Simulation summary

Ge_Ru substitutional defect in amorphous Ru72B28, unweighted average over sites; PBEsol on r2SCAN geometries (remark: not checked against measurements; a learned potential made the glass; some hops end in hardly any well; some hops don't start from their lowest state; only 2 sites gave a value; sites were chosen for an easy hop of the host's atom); barrier to hop into a neighbouring Ru vacancy: 0.66 eV